Computed values

## gas-phase protolysis TaH2Cp2(OH) + H2O → TaHCp2(OH)2 + H2
ωB97X-D3(BJ) results
length of the newly formed Ta–O bond in the first product: 2.04 Å
MBO of the newly formed Ta–O bond in product 1: 1.00
Ta Hirshfeld charge (first product): 0.53 e
new H-H bond length (product 2): 0.76 Å
order of the new H–H bond in the second reaction product from Mayer analysis: 1.00

## ordered Mg0.5Zn0.5O [Pmc2_1], niobium-on-magnesium substitution, alloy with an ordered atomic arrangement
r2SCAN with HSE06 band edges results
remark: less sure for a partly filled d or f shell; an unsure finite-size correction; the host's gap may be too narrow
(3+/2+) charge transition level above the VBM: 2.52 eV
(3+/2+) charge transition level below the CBM: 1.35 eV
(2+/1+) charge transition level above the VBM: 3.64 eV
(2+/1+) charge transition level below the CBM: 0.23 eV

## the gas-phase dissociative ionization e⁻ + SeH(NiPr2) → SeH⁺ + NiPr2 + 2 e⁻
B2GP-PLYP-D3(BJ)//ωB97X-D3(BJ) results
remark: not checked against measurements
thermodynamic threshold (T = 0 K): 11.64 eV

## bare TiN(100) surface, S atom (in SH; bonded to H, and to 2 Ti of the surface) of the adsorbed product of the step H2S → SH* + H* (H2S dissociates at a bond to H), surface concentration Γ = 0.86 nm⁻²
RPBE ΔSCF on r2SCAN+rVV10 geometries results
remark: not checked against measurements; the product may have lower forms
shift in S 2p3/2 core ionisation energy (binding energy plus adsorbate-free surface work function) relative to sulfur attached to 2 H in H2S gas: -5.76 eV

## P in place of Ni at the NiAl(110)/AlN(000-1) (wurtzite, N-terminated) coincidence interface, Ni replaced by a solute atom 1.7 Å from the interface, coverage one solute per 0.93 nm², 8 and 11 surface cells matched, relative rotation 12.4°, AlN strained 3.7% and -2.7%
r2SCAN results
remark: not checked against measurements; an idealized interface, with no sites tried inside the AlN; the solute relaxes over 1 Å off that site
ΔE_seg from a substitutional site in bulk NiAl (negative = attractive): -2.29 eV

## O-site Cl dopant in a-InGaZnO4 (3 K/ps quench)
HSE06 (relaxed in HSE06) results
remark: a learned potential made the glass; not checked against measurements; a lower hop is often missed; one hop doesn't show how mobile it is; the sites that gave a value needn't be typical
standard deviation over sites of the lowest single-hop barrier for Cl migration, charge +1: 0.84 eV

## amorphous Al2O3 with 7.2 OH per nm², reaction O-H* + ZnEt2 → O-ZnEt* + C2H6 (first ligand exchange), 1.11 nm² cell
transition-state theory on r2SCAN+rVV10 results
remark: this method missed its lab check on barriers; one patch of a glass that a learned potential made
log10 of the surface reaction rate constant in s⁻¹, starting from the adsorbed state, at 100 °C: 8.4
log10 of the surface reaction rate constant in s⁻¹, starting from the adsorbed state, at 200 °C: 9.2
log10 of the surface reaction rate constant in s⁻¹, starting from the adsorbed state, at 300 °C: 9.7
log10 of the surface reaction rate constant in s⁻¹, starting from the adsorbed state, at 400 °C: 10.1

## the aqueous equilibrium [In(C2H3N3)2(H2O)4]³⁺ ⇌ [In(C2H3N3)2(OH)(H2O)3]²⁺ + H⁺, ligand, in any protonation state: 1,2,4-triazole
PBE0-D3(BJ)/SMD//B3LYP-D4 with no outer waters and a literature proton hydration energy results
remark: the same calculation in ωB97M-V/SMD missed its lab check; the method's mean absolute error on like measurements is 4.1 log units
acid dissociation constant (pKa) at 25 °C: 1.6